Computed values

With LDA on r2SCAN+rVV10 geometries, we obtain for a polar orthorhombic Hf₀.₅Zr₀.₅O₂(111) thin film (space group Pca2_1) with rhodium (111) top and bottom electrodes shorted together (6 cation planes thick, ordered alloy, fcc Rh strained to fit the film, abrupt single-domain model, polarization counted from cubic fluorite, with 1/2 O added and 1/2 H added for each outermost cation at its top interface, at the bottom electrode) (remark: the same calculation in r2SCAN+rVV10 missed its lab check; includes any change in the interface's bonding) a Φn(P away from electrode) − Φn(P toward electrode) of -0.06 eV.